Within HSE06, NbMo3S2Se6 (P3m1) is found to have an electronic DOS in a window of about ±0.4 eV centered on the Fermi energy of 0.170 states/eV per atom. In$_2$Al$_3$O$_8$ (C2/m, monoclinic) was studied in MACE-MPA-0 (machine-learned potential), where its Θ$_D$ (elastic) equals 491.5 K. the Ti$_3$Ru (010) surface (Cmcm, orthorhombic) (film 17.7 angstroms in thickness) was studied in r²SCAN+rVV10+SOC (remark: doubtful: it includes the strain energy of another functional's geometry), where its E$_{surf}$ equals 2.31 J m⁻². Within PBEsol, neutral Pd on the Y site in Y$_2$PdGe$_2$ (P4/mbm, tetragonal) (supercell size: 30 atoms) is found to have an electronic DOS in a window of about ±0.4 eV centered on the Fermi energy of 0.551 states/eV per atom. In the lab, undoped Al2O3 (α (sapphire), R-3c) shows a band gap of 8.8 eV. Within HSE06, H substituting for O (site 1 of 2) in Al2O3 (Pbcn) (1 in 24) is found to have a theoretical largest eigenvalue gap in the neighborhood of the Fermi level of 5.190 eV, a theoretical E$_{LUMO}$ − E$_{HOMO}$ of 1.661 eV, a total spin magnetic moment of the cell of 1 Bohr magnetons and a largest single-site spin moment (m$_{max}$) of 0.067 Bohr magnetons. Within PBEsol, Ti$_6$GeSi$_2$ (P31m, trigonal) is found to have an electronic DOS in a window of about ±0.4 eV centered on the Fermi energy of 0.703 states/eV per atom. Within PBEsol, the Ti$_2$Ga (001) surface (Cmcm, orthorhombic) (film 11.3 angstroms in thickness) is found to have a workfunction of 4.39 eV. Within r²SCAN+SOC, Re$_4$CrSi$_3$ (I4/mcm, tetragonal) is found to have an electronic DOS in a window of about ±0.4 eV centered on the Fermi energy of 0.742 states/eV per atom. Within r2SCAN, the Ca$_3$Co$_4$Ga$_2$ (110) surface (C2/m, monoclinic) (film 7.6 angstroms in thickness) is found to have a workfunction of 3.21 eV. Within r²SCAN+SOC, a neutral N vacancy (next to 6 Zr) in Zr3TaN4 (R-3m) (32-atom cell, from the pure elements) (remark: doubtful: it includes the strain energy of another functional's geometry) is found to have a formation energy of 3.50 eV. the La$_3$ScO$_6$ (010) surface (Amm2, orthorhombic) (film 9.3 angstroms in thickness) was studied in HSE06, where its average nearest-neighbor distance equals 2.124 Å, its extent of the slab's atomic coordinates along the surface normal equals 8.353 Å and its shortest nearest-neighbor distance equals 1.868 Å. the Ba$_4$SbTe$_2$Cl (100) surface (I4/mmm, tetragonal) (film 3.4 angstroms in thickness) was studied in HSE06, where its ionisation energy equals 3.34 eV.